With r²SCAN, we obtain for HfZrPb [P4/nmm] (on the lattice of HfZrSn) (remark: without LO-TO splitting) a highest optical phonon frequency at Γ of 190 cm⁻¹.
Calculations on zinc-blende AlP [F-43m] with PBEsol (remark: without LO-TO splitting) yield a highest optical phonon frequency at Γ of 435 cm⁻¹. In experiments on AlP (F-43m), the zone-centre TO phonon is 54.5 meV (zincblende).
With PBEsol, we obtain for MgZn₂S₃ [R3m] (remark: without LO-TO splitting) a highest optical phonon frequency at Γ of 377 cm⁻¹.
With HSE06, we obtain for FeRhCoSi [F4̄3m] (uniaxially strained by -2% along [001]) (remark: without LO-TO splitting) a highest optical phonon frequency at Γ of 297 cm⁻¹.